Simulation summary

scheelite-type yttrium orthovanadate, (001) slab, 8.3 Å thick film / PBEsol / IP 7.3 eV
skippenite (Bi2Se2Te), two-dimensional structure, layer count 2 / PBE0@PBE / electron affinity 4.4 eV